Calculated properties

Crystal; Space group; System; Functional; Result
Rb2MgC2O6; R-3m; -; DFT-PBEsol; compression modulus 52 GPa
Ge4AsP3; I4mm; at 3 GPa; DFT-PBEsol; frequency of the lowest Γ-point optical mode (negative values denote imaginary frequencies) 71.63 cm⁻¹
ordered Hf₀.₅Zr₀.₅V₅; C2/m; -; r2SCAN+SOC; density of electronic states g(E) within roughly 0.4 eV on either side of the Fermi level 1.561 states/eV per atom
Pd₂YGe₂; I4/mmm; uniaxially strained by -0.5% along [100]; TPSS; density of electronic states g(E) within roughly 0.2 eV on either side of the Fermi level 0.519 states/eV per atom